Calculated properties

Task: estimate the r²SCAN result for an In atom (bonded to 5 O; 3.37 Å from the defect) at an O vacancy (charge +2; the missing O was bonded to 3 In and 1 Zn; nearest metals In at 2.4 Å, In at 2.6 Å, Zn at 2.8 Å, In at 3.2 Å and Zn at 3.3 Å) in amorphous InGaZnO4 of low density (5.24 g/cm³) (remark: not checked against measurements; a learned potential made the glass; includes a lasting rearrangement of the glass; without the cell's charged background, about 0.2 eV higher per unit of positive charge; with the core hole its sign may differ).
Answer: initial-state In 1s binding energy relative to the average for indium in the defect-free film 0.03 eV and initial-state indium 1s core-electron binding energy minus that of the same atom without the defect 0.06 eV

Task: estimate the r²SCAN result for an In atom (bonded to 5 O; to 6 O without the defect; 2.31 Å from the defect) at an O vacancy holding one H (charge +1; as H on metal; the missing O was bonded to 3 In and 1 Ga; nearest metals In at 2.0 Å, In at 2.2 Å, In at 2.3 Å, Ga at 2.8 Å and Zn at 3.2 Å) in amorphous phase of In-Ga-Zn-O with 3:1:2 cation stoichiometry (remark: not checked against measurements; a learned potential made the glass; without the cell's charged background, about 0.2 eV higher per unit of positive charge; with the core hole its sign may differ).
Answer: initial-state In 1s binding energy relative to the average for indium in the defect-free film 0.11 eV and initial-state indium 1s core-electron binding energy minus that of the same atom without the defect 0.26 eV

Task: estimate the r²SCAN result for an In atom (bonded to 6 O; 3.87 Å from the defect) at interstitial H (charge -1; as a hydroxyl; nearest metals Ga at 2.4 Å, In at 2.4 Å, Zn at 2.6 Å, In at 2.8 Å and In at 3.1 Å) in amorphous phase of In-Ga-Zn-O with 10:1:1 cation stoichiometry (remark: not checked against measurements; a learned potential made the glass; metals trap two of the electrons, and in HSE06 such forms are almost never as stable as charge +1; includes a lasting rearrangement of the glass; without the cell's charged background, about 0.2 eV higher per unit of positive charge; with the core hole its sign may differ).
Answer: initial-state In 1s binding energy relative to the average for indium in the defect-free film -0.03 eV and initial-state indium 1s core-electron binding energy minus that of the same atom without the defect 0.03 eV

Q: What does r²SCAN give for an In atom (bonded to 6 O; 3.76 Å from the defect) at interstitial H (charge -1; as a hydroxyl; nearest metals In at 2.6 Å, In at 2.7 Å, In at 3.0 Å, Zn at 3.0 Å and In at 3.2 Å) in amorphous In-Ga-Zn oxide (In:Ga:Zn = 4:2:3) (remark: not checked against measurements; a learned potential made the glass; metals trap two of the electrons, and in HSE06 such forms are almost never as stable as charge +1; without the cell's charged background, about 0.2 eV higher per unit of positive charge; with the core hole its sign may differ)?
A: The initial-state In 1s binding energy relative to the average for indium in the defect-free film is -0.02 eV and the initial-state indium 1s core-electron binding energy minus that of the same atom without the defect is 0.07 eV.